With ωB97M-V/SMD//B3LYP-D4, we obtain for cleavage of In-O in In(OH)$_2$(H$_2$O)-OIn(OH)$_2$(H$_2$O) by HOOC-COOH in water, In(OH)$_2$(H$_2$O)-OIn(OH)$_2$(H$_2$O) being a cluster model of In$_2$O$_3$ (3 additional explicit waters, etchant concentration 1 mol/L, via initial coordination of the entering group to the metal) (remark: this method missed its lab check; the metal has fewer neighbors than in many solids, so may react far more easily than its film; the metal may hold too few waters; ωB97M-V's barriers on metals are below measured ones; forms with a further bridge, which can be much lower, were left out) a gas-phase electronic part of the Gibbs energy barrier at 25 °C of -13.6 kJ/mol, a continuum solvation part of the Gibbs energy barrier at 25 °C of 50.4 kJ/mol, a zero-point part of the Gibbs energy barrier at 25 °C of 9.1 kJ/mol, a thermal enthalpy part of the Gibbs energy barrier at 25 °C of -7.1 kJ/mol and an entropic (-TΔS) part of the Gibbs energy barrier at 25 °C of 15.5 kJ/mol.